Relaxed structures from a DFT study of the reaction SiH4 → SiH3* + H* (dissociative adsorption) on bare Ta(110)

They can include metastable forms and reference structures, such as a clean host or a free molecule. Learned potentials proposed many of the starting structures, and made any amorphous part.

A slab (H4SiTa64), relaxed in r2SCAN+rVV10 with the first 32 atoms held:
69
Lattice="11.4097 0 0 -3.8032 10.7572 0 0 0 25" pbc="T T F"
Ta 0.951 1.345 6
Ta 3.803 1.345 6
Ta 6.656 1.345 6
Ta 9.508 1.345 6
Ta 0 4.034 6
Ta 2.852 4.034 6
Ta 5.705 4.034 6
Ta 8.557 4.034 6
Ta -0.951 6.723 6
Ta 1.902 6.723 6
Ta 4.754 6.723 6
Ta 7.606 6.723 6
Ta -1.902 9.412 6
Ta 0.951 9.412 6
Ta 3.803 9.412 6
Ta 6.656 9.412 6
Ta 0 0 8.329
Ta 2.852 0 8.329
Ta 5.705 0 8.329
Ta 8.557 0 8.329
Ta -0.951 2.689 8.329
Ta 1.902 2.689 8.329
Ta 4.754 2.689 8.329
Ta 7.606 2.689 8.329
Ta -1.902 5.379 8.329
Ta 0.951 5.379 8.329
Ta 3.803 5.379 8.329
Ta 6.656 5.379 8.329
Ta -2.852 8.068 8.329
Ta 0 8.068 8.329
Ta 2.852 8.068 8.329
Ta 5.705 8.068 8.329
Ta 3.802 1.341 10.644
Ta 6.661 1.338 10.643
Ta 0.94 1.358 10.647
Ta 9.505 1.35 10.645
Ta 2.855 4.032 10.638
Ta 5.721 4.023 10.639
Ta 8.569 4.037 10.641
Ta -0.977 6.713 10.622
Ta 4.768 6.724 10.64
Ta 7.602 6.722 10.639
Ta 6.64 9.423 10.641
Ta 0.002 4.046 10.651
Ta 1.889 6.731 10.679
Ta -1.922 9.425 10.662
Ta 0.948 9.423 10.661
Ta 3.799 9.406 10.662
Ta 3.891 5.312 12.835
Ta 11.353 0.044 12.886
Ta 2.767 0.094 12.914
Ta 4.815 2.635 12.889
Ta -0.942 2.715 12.878
Ta 1.926 2.718 12.895
Ta 7.636 2.68 12.885
Ta 6.729 5.336 12.887
Ta -1.892 5.433 12.901
Ta 0.962 5.407 12.949
Ta 5.705 8.041 12.889
Ta -0.205 8.143 12.922
Ta 8.44 8.111 12.906
Ta 1.859 10.746 12.884
Ta 4.735 10.724 12.887
Ta 2.909 8.059 13.041
H 2.546 6.177 13.965
Si 1.109 7.383 14.905
H 2.512 8.241 14.947
H -0.056 8.525 14.851
H 1.123 6.992 16.335

A slab (H4SiTa64), relaxed in r2SCAN+rVV10 with the first 32 atoms held:
69
Lattice="11.4097 0 0 -3.8032 10.7572 0 0 0 25" pbc="T T F"
Ta 0.951 1.345 6
Ta 3.803 1.345 6
Ta 6.656 1.345 6
Ta 9.508 1.345 6
Ta 0 4.034 6
Ta 2.852 4.034 6
Ta 5.705 4.034 6
Ta 8.557 4.034 6
Ta -0.951 6.723 6
Ta 1.902 6.723 6
Ta 4.754 6.723 6
Ta 7.606 6.723 6
Ta -1.902 9.412 6
Ta 0.951 9.412 6
Ta 3.803 9.412 6
Ta 6.656 9.412 6
Ta 0 0 8.329
Ta 2.852 0 8.329
Ta 5.705 0 8.329
Ta 8.557 0 8.329
Ta -0.951 2.689 8.329
Ta 1.902 2.689 8.329
Ta 4.754 2.689 8.329
Ta 7.606 2.689 8.329
Ta -1.902 5.379 8.329
Ta 0.951 5.379 8.329
Ta 3.803 5.379 8.329
Ta 6.656 5.379 8.329
Ta -2.852 8.068 8.329
Ta 0 8.068 8.329
Ta 2.852 8.068 8.329
Ta 5.705 8.068 8.329
Ta 6.654 1.34 10.647
Ta 9.511 1.348 10.641
Ta 3.793 1.366 10.65
Ta -0.007 4.029 10.636
Ta 2.859 4.044 10.646
Ta 5.705 4.04 10.621
Ta 8.55 4.031 10.635
Ta -0.961 6.706 10.615
Ta 4.759 6.728 10.637
Ta 7.601 6.727 10.647
Ta 6.658 9.414 10.649
Ta 0.948 1.348 10.666
Ta 1.903 6.72 10.654
Ta -1.902 9.418 10.687
Ta 0.957 9.42 10.673
Ta 3.801 9.412 10.653
Ta 8.574 0.012 12.894
Ta 11.373 0.021 12.909
Ta 4.728 2.732 12.877
Ta 7.619 2.685 12.879
Ta 10.409 2.711 12.89
Ta 1.854 2.759 12.893
Ta -1.889 5.401 12.872
Ta 0.954 5.355 12.888
Ta 3.829 5.393 12.889
Ta 6.64 5.361 12.877
Ta 0.02 7.94 12.907
Ta 2.873 8.062 12.911
Ta 5.733 8.052 12.894
Ta 8.505 8.108 12.88
Ta 1.945 10.75 12.935
Ta 2.82 0.129 13.056
H 4.417 1.081 13.944
Si 0.488 9.56 14.827
H -0.187 8.092 14.851
H -0.945 10.451 14.925
H 0.803 9.688 16.271

A slab (H4SiTa64), relaxed in r2SCAN+rVV10 with the first 32 atoms held:
69
Lattice="11.4097 0 0 -3.8032 10.7572 0 0 0 25" pbc="T T F"
Ta 0.951 1.345 6
Ta 3.803 1.345 6
Ta 6.656 1.345 6
Ta 9.508 1.345 6
Ta 0 4.034 6
Ta 2.852 4.034 6
Ta 5.705 4.034 6
Ta 8.557 4.034 6
Ta -0.951 6.723 6
Ta 1.902 6.723 6
Ta 4.754 6.723 6
Ta 7.606 6.723 6
Ta -1.902 9.412 6
Ta 0.951 9.412 6
Ta 3.803 9.412 6
Ta 6.656 9.412 6
Ta 0 0 8.329
Ta 2.852 0 8.329
Ta 5.705 0 8.329
Ta 8.557 0 8.329
Ta -0.951 2.689 8.329
Ta 1.902 2.689 8.329
Ta 4.754 2.689 8.329
Ta 7.606 2.689 8.329
Ta -1.902 5.379 8.329
Ta 0.951 5.379 8.329
Ta 3.803 5.379 8.329
Ta 6.656 5.379 8.329
Ta -2.852 8.068 8.329
Ta 0 8.068 8.329
Ta 2.852 8.068 8.329
Ta 5.705 8.068 8.329
Ta 9.5 1.348 10.644
Ta 0.936 1.356 10.639
Ta 3.799 1.358 10.639
Ta -0.002 4.045 10.641
Ta 2.852 4.03 10.639
Ta 5.719 4.022 10.641
Ta 8.564 4.034 10.645
Ta 1.9 6.695 10.622
Ta 7.622 6.718 10.648
Ta -1.904 9.415 10.638
Ta 6.652 9.41 10.645
Ta 6.65 1.338 10.662
Ta -0.94 6.73 10.651
Ta 4.772 6.708 10.662
Ta 0.961 9.403 10.681
Ta 3.814 9.415 10.661
Ta 2.762 0.058 12.836
Ta 11.338 0.039 12.887
Ta 1.837 2.745 12.885
Ta 4.727 2.682 12.889
Ta 7.582 2.663 12.885
Ta 10.438 2.714 12.887
Ta 3.882 5.283 12.905
Ta 6.716 5.339 12.887
Ta -1.881 5.394 12.879
Ta 0.997 5.407 12.899
Ta 2.991 7.902 12.921
Ta 5.824 8.018 12.914
Ta -2.831 8.101 12.893
Ta 4.756 10.716 12.885
Ta 5.675 0.05 13.04
Ta 0.024 8.089 12.951
H 0.223 9.839 13.969
H 3.309 8.172 14.848
Si 1.842 8.887 14.906
H 2.185 10.496 14.945
H 1.47 8.772 16.335

A slab (H4SiTa64), relaxed in r2SCAN+rVV10 with the first 32 atoms held:
69
Lattice="11.4097 0 0 -3.8032 10.7572 0 0 0 25" pbc="T T F"
Ta 0.951 1.345 6
Ta 3.803 1.345 6
Ta 6.656 1.345 6
Ta 9.508 1.345 6
Ta 0 4.034 6
Ta 2.852 4.034 6
Ta 5.705 4.034 6
Ta 8.557 4.034 6
Ta -0.951 6.723 6
Ta 1.902 6.723 6
Ta 4.754 6.723 6
Ta 7.606 6.723 6
Ta -1.902 9.412 6
Ta 0.951 9.412 6
Ta 3.803 9.412 6
Ta 6.656 9.412 6
Ta 0 0 8.329
Ta 2.852 0 8.329
Ta 5.705 0 8.329
Ta 8.557 0 8.329
Ta -0.951 2.689 8.329
Ta 1.902 2.689 8.329
Ta 4.754 2.689 8.329
Ta 7.606 2.689 8.329
Ta -1.902 5.379 8.329
Ta 0.951 5.379 8.329
Ta 3.803 5.379 8.329
Ta 6.656 5.379 8.329
Ta -2.852 8.068 8.329
Ta 0 8.068 8.329
Ta 2.852 8.068 8.329
Ta 5.705 8.068 8.329
Ta 3.802 1.334 10.638
Ta 6.662 1.336 10.649
Ta 0.948 1.354 10.637
Ta 9.508 1.351 10.637
Ta 0.006 4.042 10.637
Ta 2.848 4.018 10.625
Ta 8.566 4.033 10.644
Ta -0.961 6.721 10.637
Ta -1.91 9.422 10.64
Ta 6.663 9.432 10.625
Ta 5.709 4.028 10.653
Ta 1.896 6.715 10.662
Ta 4.75 6.718 10.679
Ta 7.603 6.727 10.658
Ta 0.943 9.416 10.659
Ta 3.805 9.406 10.681
Ta 2.803 0.039 12.895
Ta 5.681 0.019 12.903
Ta 8.533 0.033 12.868
Ta 4.762 2.626 12.892
Ta -0.931 2.704 12.875
Ta 1.907 2.701 12.886
Ta 7.64 2.672 12.895
Ta 3.846 5.272 12.89
Ta -1.88 5.37 12.884
Ta 0.954 5.406 12.928
Ta 6.687 5.358 12.903
Ta -0.084 8.096 12.871
Ta 8.54 8.089 12.896
Ta 7.588 10.755 12.885
Ta 5.784 8.083 12.952
Ta 2.743 8.029 13.077
H 1.227 7.141 14.009
Si 4.367 6.959 14.83
H 5.627 7.99 14.884
H 3.158 8.11 14.938
H 4.383 6.641 16.281

A slab (H4SiTa64), relaxed in r2SCAN+rVV10 with the first 32 atoms held:
69
Lattice="11.4097 0 0 -3.8032 10.7572 0 0 0 25" pbc="T T F"
Ta 0.951 1.345 6
Ta 3.803 1.345 6
Ta 6.656 1.345 6
Ta 9.508 1.345 6
Ta 0 4.034 6
Ta 2.852 4.034 6
Ta 5.705 4.034 6
Ta 8.557 4.034 6
Ta -0.951 6.723 6
Ta 1.902 6.723 6
Ta 4.754 6.723 6
Ta 7.606 6.723 6
Ta -1.902 9.412 6
Ta 0.951 9.412 6
Ta 3.803 9.412 6
Ta 6.656 9.412 6
Ta 0 0 8.329
Ta 2.852 0 8.329
Ta 5.705 0 8.329
Ta 8.557 0 8.329
Ta -0.951 2.689 8.329
Ta 1.902 2.689 8.329
Ta 4.754 2.689 8.329
Ta 7.606 2.689 8.329
Ta -1.902 5.379 8.329
Ta 0.951 5.379 8.329
Ta 3.803 5.379 8.329
Ta 6.656 5.379 8.329
Ta -2.852 8.068 8.329
Ta 0 8.068 8.329
Ta 2.852 8.068 8.329
Ta 5.705 8.068 8.329
Ta 0.947 1.352 10.633
Ta 9.518 1.353 10.638
Ta 0.002 4.041 10.638
Ta 2.848 4.026 10.643
Ta 8.562 4.036 10.635
Ta -0.952 6.733 10.642
Ta 1.903 6.713 10.638
Ta 7.608 6.723 10.643
Ta -1.914 9.414 10.641
Ta 0.929 9.406 10.641
Ta 3.795 1.348 10.66
Ta 6.659 1.341 10.67
Ta 5.711 4.028 10.652
Ta 4.754 6.725 10.656
Ta 3.796 9.406 10.666
Ta 6.651 9.414 10.651
Ta -0.004 0.012 12.881
Ta 2.771 0.027 12.909
Ta -0.948 2.681 12.878
Ta 1.86 2.715 12.888
Ta 4.721 2.71 12.918
Ta 7.591 2.718 12.867
Ta 3.845 5.316 12.881
Ta -1.9 5.38 12.878
Ta 0.976 5.4 12.916
Ta 6.704 5.368 12.892
Ta 2.853 7.979 12.944
Ta -0.034 8.116 12.891
Ta 5.705 8.054 12.903
Ta 8.556 8.059 12.891
Ta 5.55 0.031 12.98
Ta 4.823 10.728 12.959
H 1.334 7.106 13.97
Si 3.272 9.763 14.836
H 8.354 0.012 14.882
H 5.893 0.178 14.865
H 3.252 9.493 16.297

A slab (H4SiTa64), relaxed in r2SCAN+rVV10 with the first 32 atoms held:
69
Lattice="11.4097 0 0 -3.8032 10.7572 0 0 0 25" pbc="T T F"
Ta 0.951 1.345 6
Ta 3.803 1.345 6
Ta 6.656 1.345 6
Ta 9.508 1.345 6
Ta 0 4.034 6
Ta 2.852 4.034 6
Ta 5.705 4.034 6
Ta 8.557 4.034 6
Ta -0.951 6.723 6
Ta 1.902 6.723 6
Ta 4.754 6.723 6
Ta 7.606 6.723 6
Ta -1.902 9.412 6
Ta 0.951 9.412 6
Ta 3.803 9.412 6
Ta 6.656 9.412 6
Ta 0 0 8.329
Ta 2.852 0 8.329
Ta 5.705 0 8.329
Ta 8.557 0 8.329
Ta -0.951 2.689 8.329
Ta 1.902 2.689 8.329
Ta 4.754 2.689 8.329
Ta 7.606 2.689 8.329
Ta -1.902 5.379 8.329
Ta 0.951 5.379 8.329
Ta 3.803 5.379 8.329
Ta 6.656 5.379 8.329
Ta -2.852 8.068 8.329
Ta 0 8.068 8.329
Ta 2.852 8.068 8.329
Ta 5.705 8.068 8.329
Ta 0.946 1.345 10.637
Ta 6.651 1.337 10.642
Ta 9.505 1.338 10.637
Ta 3.804 1.355 10.635
Ta 0.003 4.02 10.632
Ta 5.71 4.032 10.647
Ta 8.56 4.028 10.643
Ta 0.946 9.438 10.633
Ta 3.803 9.414 10.64
Ta 6.66 9.418 10.631
Ta 2.858 4.032 10.652
Ta -0.954 6.719 10.671
Ta 1.9 6.731 10.674
Ta 4.755 6.72 10.655
Ta 7.61 6.726 10.657
Ta -1.91 9.421 10.663
Ta 8.554 0.002 12.881
Ta 11.368 0.01 12.884
Ta 2.81 0.083 12.902
Ta 7.61 2.648 12.887
Ta -0.928 2.704 12.88
Ta 1.917 2.684 12.882
Ta 4.783 2.675 12.881
Ta 6.728 5.329 12.883
Ta 3.84 5.397 12.937
Ta 9.488 5.397 12.88
Ta 2.861 8.059 12.928
Ta 5.718 8.068 12.906
Ta 8.491 8.091 12.925
Ta 1.862 10.753 12.906
Ta 0.982 5.288 12.962
Ta -0.098 8.225 12.963
H 4.273 7.113 13.966
Si 1.284 7.095 14.833
H -0.215 7.809 14.843
H 0.769 5.547 14.874
H 1.561 7.196 16.289

A slab (H4SiTa64), relaxed in r2SCAN+rVV10 with the first 32 atoms held:
69
Lattice="11.4097 0 0 -3.8032 10.7572 0 0 0 25" pbc="T T F"
Ta 0.951 1.345 6
Ta 3.803 1.345 6
Ta 6.656 1.345 6
Ta 9.508 1.345 6
Ta 0 4.034 6
Ta 2.852 4.034 6
Ta 5.705 4.034 6
Ta 8.557 4.034 6
Ta -0.951 6.723 6
Ta 1.902 6.723 6
Ta 4.754 6.723 6
Ta 7.606 6.723 6
Ta -1.902 9.412 6
Ta 0.951 9.412 6
Ta 3.803 9.412 6
Ta 6.656 9.412 6
Ta 0 0 8.329
Ta 2.852 0 8.329
Ta 5.705 0 8.329
Ta 8.557 0 8.329
Ta -0.951 2.689 8.329
Ta 1.902 2.689 8.329
Ta 4.754 2.689 8.329
Ta 7.606 2.689 8.329
Ta -1.902 5.379 8.329
Ta 0.951 5.379 8.329
Ta 3.803 5.379 8.329
Ta 6.656 5.379 8.329
Ta -2.852 8.068 8.329
Ta 0 8.068 8.329
Ta 2.852 8.068 8.329
Ta 5.705 8.068 8.329
Ta 9.514 1.345 10.639
Ta 0.947 1.351 10.642
Ta 6.671 1.356 10.625
Ta 0.006 4.042 10.638
Ta 2.854 4.023 10.637
Ta 5.718 4.029 10.638
Ta 8.568 4.034 10.638
Ta -0.963 6.714 10.627
Ta 7.597 6.718 10.638
Ta 6.645 9.415 10.648
Ta 3.808 1.344 10.657
Ta 1.897 6.714 10.663
Ta 4.761 6.717 10.659
Ta -1.908 9.414 10.653
Ta 0.947 9.407 10.679
Ta 3.797 9.412 10.682
Ta 2.826 0.021 12.904
Ta 11.382 0.025 12.891
Ta -0.941 2.712 12.875
Ta 1.886 2.704 12.88
Ta 4.78 2.681 12.897
Ta 7.61 2.669 12.884
Ta 3.861 5.307 12.868
Ta 6.713 5.343 12.894
Ta -1.891 5.388 12.885
Ta 0.977 5.39 12.929
Ta -0.112 8.076 12.892
Ta 5.732 8.053 12.902
Ta 8.497 8.052 12.891
Ta 4.796 10.742 12.872
Ta 5.689 0.082 12.951
Ta 2.854 7.948 13.075
H 2.524 6.223 14.009
Si 1.315 9.131 14.83
H 2.8 8.367 14.937
H 1.888 10.654 14.884
H 0.998 9.044 16.279
